With r²SCAN on HSE06 geometries, we obtain for Ta on Si's site in 4H-SiC (space group P63mc) (4H polytype, charge 0, spin 1/2, on the quasi-cubic site of Si, about C1 symmetry, nucleus: Si with 4 C at 1.87 to 1.90 Å, 3.21 Å from the atom with the most spin) (remark: not fully relaxed) a local spin population from Voronoi analysis of 0.024 electrons.
Calculations on a zinc–vacancy defect pair (Zn<sub>Ga</sub>–V<sub>P</sub>) in zinc-blende gallium phosphide (charge +1, spin 1/2, about C3v symmetry, nucleus: P with 4 Ga at 2.32 to 2.39 Å, 2.32 Å from the atom with the most spin, mean of 3 alike) with PBEsol on HSE06 geometries (remark: this charge is never the stable one) yield a local spin population from Voronoi analysis of 0.024 electrons.
With r²SCAN on HSE06 geometries, we obtain for a selenium–hydrogen defect pair (Se<sub>Si</sub>–H<sub>i</sub>) in c-silicon (charge 0, spin 1/2, about C3v symmetry, nucleus: Si with 4 Si at 2.36 Å, 5.86 Å from the atom with the most spin, mean of 6 alike) (remark: the cell is far too small for this state) a local spin population from Voronoi analysis of 0.009 electrons.
With hybrid DFT (HSE06), we obtain for a sulfur–tantalum defect pair (S<sub>O</sub>–Ta<sub>Hf</sub>) in monoclinic hafnia (charge -1, spin 1, on the O site with 3 Hf at a mean 2.08 Å, about C1 symmetry, nucleus: Hf with 6 O at 2.04 to 2.34 Å and 1 S at 2.37 Å, 4.41 Å from the atom with the most spin) a local spin population from Voronoi analysis of 0.025 electrons, a s-projected spin magnetization within the atom's PAW sphere of 0.001 electrons, a local p-channel spin population (PAW-sphere projection) of 0.001 electrons and an integrated d spin density inside the atomic PAW sphere of 0.021 electrons.
Calculations on a hafnium–yttrium defect pair (Hf<sub>Zr</sub>–Y<sub>Zr</sub>) in m-zirconium dioxide (charge +1, spin 1, about C1 symmetry, nucleus: Y with 7 O at 2.17 to 2.37 Å, part of the defect, 2.37 Å from the atom with the most spin) with DD-PBE0 on HSE06 geometries yield a local spin population from Voronoi analysis of -0.006 electrons.
Calculations on a silicon–titanium defect pair (Si<sub>N</sub>–Ti<sub>Si</sub>) in beta-silicon nitride (space group P6<sub>3</sub>/m) (charge 0, spin 1/2, on the N site with 3 Si at a mean 1.73 Å, about Cs symmetry, nucleus: Ti with 4 N at 2.15 to 2.52 Å and 1 Si at 2.32 Å, part of the defect and with the most spin) with DD-PBE0 on HSE06 geometries yield a local spin population from Voronoi analysis of 0.869 electrons.
With hybrid DFT (HSE06), we obtain for Zr on La's site next to a vacancy of O in hexagonal La2O3 (space group P-3m1) (charge +2, spin 1/2, on the O site with 4 La at a mean 2.39 Å, about C3v symmetry, nucleus: La with 6 O at 2.36 to 2.65 Å, with the most spin, mean of 3 alike) a local spin population from Voronoi analysis of 0.199 electrons, a s-projected spin magnetization within the atom's PAW sphere of 0.005 electrons, a local p-channel spin population (PAW-sphere projection) of 0.012 electrons, an integrated d spin density inside the atomic PAW sphere of 0.049 electrons and a f-orbital spin population in the atom's PAW sphere of 0.009 electrons.
With r²SCAN on HSE06 geometries, we obtain for a boron–germanium defect pair (B<sub>C</sub>–Ge<sub>C</sub>) in C (carbon) (space group Fd-3m) (charge 0, spin 1/2, about C3v symmetry, nucleus: C with 4 C at 1.53 to 1.54 Å, 3.69 Å from the atom with the most spin, mean of 3 alike) a local spin population from Voronoi analysis of 0.013 electrons.